First-principles data

LC-ωPBE-D3(BJ)/SMD//B3LYP-D4 gives the F⁻-induced scission of the Hf–O bond of HfF₃-OSi(OH)₃ (a model cluster for Hf silicate) in water (1 M etchant, 3 more waters treated explicitly, bond from the metal to the incoming group forms first) (remark: this method missed its lab check; the change with temperature is unreliable; the metal has fewer neighbors than in many solids, so may react far more easily than its film; the metal may hold too few waters; ωB97M-V's barriers on metals are below measured ones; forms with a further bridge, which can be much lower, were left out) a log10 of the per-bond transition state theory rate in s⁻¹ at 80 °C in 1 M etchant of 4.7. HSE06 predicts that a Co_Ge center in rutile germanium dioxide (charge -2, spin 3/2, about D2h symmetry, nucleus: Ge with 6 O at 1.81 to 1.93 Å, 3.43 Å from the atom with the most spin, mean of 4 alike) (remark: the isotropic part lacks core polarization) has a smallest-magnitude principal value of the ⁷³Ge hyperfine tensor of -0.91 MHz, an intermediate-magnitude principal value of the ⁷³Ge hyperfine tensor of -0.96 MHz and a largest-magnitude principal value of the ⁷³Ge hyperfine tensor of -1.15 MHz. r2SCAN+rVV10 predicts that a Mo_Hf center in CdI2-type hafnium disulfide (remark: the spin is unsure; this charge state isn't settled) has a μ_Mo in the PAW sphere at defect charge state q = +1 of 0.94 μ_B and a μ_Mo in the PAW sphere at defect charge state q = 0 of 1.61 μ_B. PBEsol at r2SCAN's lattice gives the N_O–Si_Hf center in polar orthorhombic hafnium oxide (Pca2₁, orthorhombic) (charge +3, at a 3-fold site of O, C1 symmetry, local vibrational mode: the highest of 2) (remark: its lab check passed, but had no case like this) a harmonic frequency of 947 1/cm. r2SCAN gives an O atom (bonded to 4 In; 3.46 Å from the defect) at interstitial H (charge +1; as a hydroxyl; nearest metals In at 2.6 Å, In at 2.6 Å, In at 2.7 Å, Zn at 2.8 Å and Zn at 2.9 Å) in amorphous In-Zn oxide (In:Zn = 2:1) (remark: such values missed their lab check; a learned potential made the glass) a C_Q(¹⁷O) of 3.45 MHz and an asymmetry parameter of the nuclear quadrupole interaction of 0.49. r2SCAN+rVV10 gives the reaction B-O + H2 → B-H + H-O of one molecule with one B-O bond in borosilicate glass with an atomic ratio B:Si = 4:15 (modeled as Si₃₀B₈O₇₂) (scissile bond of 1.38 Å chosen to give a low-energy product, attacked B center 3-fold coordinated by O, departing O 2-fold by B with a bond angle of 130°) (remark: this method missed its lab check on reaction energies; the glass is a bond-switching model) a reaction Gibbs energy at 25 °C and 1 bar partial pressure of each gas of 0.92 eV, a reaction Gibbs energy at 400 °C and 1 bar partial pressure of each gas of 1.37 eV and a reaction Gibbs energy at 900 °C and 1 bar partial pressure of each gas of 1.97 eV. HSE06 ΔSCF on r2SCAN+rVV10 geometries predicts that a C atom (in C6H18N3Sn; bonded to 3 H and N; one of 6 alike) of reacted Sn(NMe2)4 (split into C6H18N3Sn (on Ge and Si) and C2H6N (on Si)) on bare Si0.5Ge0.5(100), with buckled dimers (p(2×2)) (coverage 0.82 per nm²) (remark: not checked against measurements; one random arrangement of the alloy; other products may be lower) has a C 1s BE shift vs. C bonded to 3 H and N in Sn(NMe2)4(g) of -0.54 eV. PBEsol on rescaled r2SCAN geometries predicts that an unsupported Ø 0.78 nm nanowire with [001] axial orientation, made of titanium disilicide (Cmcm, orthorhombic) (12 atoms per unit cell, composition Ti₄Si₈, T = 300 K, transport along the wire axis) (remark: not checked against measurements) has a ballistic Landauer conductance of 2.98 G₀, a ballistic conductance per unit cross-sectional area of 0.490 ×10¹⁵ S/m², a per-area ballistic conductance ratio (G/A)/(G/A)_bulk of 1.28, a conductivity relative to bulk at the same constant relaxation time of 0.799 and a majority-spin fraction of the ballistic conductance of 70 %. LAK on r2SCAN geometries gives an O atom (bonded to 3 In and 1 Ga at 1.88 to 2.47 Å) in amorphous 4:1:1 indium-gallium-zinc oxide (sample 5, generated by quenching, no defect introduced) (remark: such values missed their lab check; a learned potential made the glass) a C_Q(¹⁷O) of 2.32 MHz. r2SCAN+rVV10 gives an isolated slab with 6 metal-atom layers built from bulk ferroelectric Pca21 Hf₀.₅Zr₀.₅O₂ in the (100) orientation (polar axis ∥ c, Hf–Zr alternating planes, 1×2 cell, bare, 2 Sc on Hf and 1 V_O per 51 Å² cell, dopants one cation layer beneath the surface at the lower-vacuum-level face (as found before doping)) (remark: not checked against measurements; the doped film is only metastable) an average ECN of Sc of 5.3, a ⟨d_bond⟩ of Sc of 2.080 angstrom, an average Bader charge of Sc of 2.09 e, a nearest-neighbor Sc–Sc distance of 3.66 angstrom, a smallest separation between scandium and a vacant oxygen site of 2.19 angstrom and a bond-vector change averaged over bonds far from the dopants of 0.02 angstrom. r2SCAN+rVV10//rev-vdW-DF2 predicts that the reaction IrCp(CO)2* → IrCp(CO)* + CO* on Ir(211) precovered with 7.7 CO per nm² (simulation cell of 1.82 nm² in the surface plane) (remark: the same calculation in rev-vdW-DF2 missed its lab check on clean surfaces' barriers; an adsorbate's ring lies on the surface, and has nearly left its metal; an adsorbed state may be short-lived) has an activation barrier relative to the adsorbed reactant of 0.06 eV. RPBE on r2SCAN geometries predicts that a Ru_Ta center in N₆Ta₅ (P6₃/mcm, hexagonal) (most favorable crystallographically distinct site) (remark: not checked against measurements) has a defect formation energy of dissolved Ru, chemical potentials fixed by bulk Ru and bulk Ta of 2.62 eV.